DFT (r2SCAN) predicts that the Al-C pair (Al on Si's site and C off-centre on a vacant Ni site) in NiSi (Pnma) (MnP type structure, 96-site supercell, 4.13 Å apart, on lattice sites 3.48 Å apart, sharing 1 host neighbour, C beside 4 Si and 1 Ni) has a closest C-Si contact of 1.89 Å and an off-center displacement of C of 0.91 Å.